Computed values

When H3 Na5 O4 (Cm, #8) (element: Na, temperature: 600, vacancies: 2) is calculated with PET-MAD corrected by r2SCAN, by classical dynamics (remark: an upper limit), the log₁₀ D*(Na) (value or upper bound, 600 K, 2% Na vacancies, MD with a DFT-corrected MLIP) is -5.56 cm²/s and the log₁₀ σ_Na (ionic, 600 K, 2% of Na sites vacant, value or upper limit) is -0.56 log₁₀ of S/cm.